At the r²SCAN+rVV10 level, the reaction O-H* + O-Hf(C5H5)(NMe2)2* → (O)2Hf(C5H5)(NMe2)* + HNMe2 (later ligand exchange; following O-H* + HfCp(NMe2)3 → O-Hf(C5H5)(NMe2)2* + HNMe2; the grafted Hf is bonded to two O of the surface) on hydroxylated monoclinic HfO2(-111), with 2.3 terminal OH and 2.3 bridging OH per nm² (1.31 nm² cell) shows a length of the new Hf-O bond in the product of 2.06 Å.
According to r²SCAN+rVV10, the reaction O-H* + Hf(NO3)4 → O-Hf(NO3)3* + HNO3 on m-ZrO₂(1̄11) hydroxylated with 4.5 bridging OH nm⁻² (in-plane cell area 1.33 nm²) has a length of the new Hf-O bond in the product of 1.90 Å.
At the r²SCAN+rVV10 level, the reaction O-HfCl3* + H2O2 → O-HfCl2(OOH)* + HCl (co-reactant's ligand exchange; following O-H* + HfCl4 → O-HfCl3* + HCl; the grafted Hf is bonded to one O and one OH of the surface) on α-cristobalite SiO₂(101) terminated by 4.9 non-geminal single silanol groups per nm² (in-plane supercell area 1.63 nm²) shows a length of the new Hf-O bond in the product of 2.02 Å and a length of the new H-O bond in the product of 0.97 Å.
At the r²SCAN+rVV10 level, the reaction O-H* + O-Hf(NMe2)3* → (O)2Hf(NMe2)2* + HNMe2 (later ligand exchange; following O-H* + Hf(NMe2)4 → O-Hf(NMe2)3* + HNMe2; the grafted Hf is bonded to one O and one OH of the surface) on amorphous Ta₂O₅ with 4.7 OH/nm² (in-plane supercell area 1.27 nm²) (remark: one patch of a glass that a learned potential made) shows a length of the new Hf-O bond in the product of 1.99 Å.
According to r²SCAN+rVV10, the reaction O-H* + O-Hf(NEtMe)3* → (O)2Hf(NEtMe)2* + HNEtMe (later ligand exchange; following O-H* + Hf(NEtMe)4 → O-Hf(NEtMe)3* + HNEtMe; the grafted Hf is bonded to one O and one OH of the surface) on hydroxylated hexagonal La₂O₃(0001) at a coverage of 10.0 OH per nm² (in-plane supercell area 1.20 nm²) has a length of the new Hf-O bond in the product of 1.95 Å.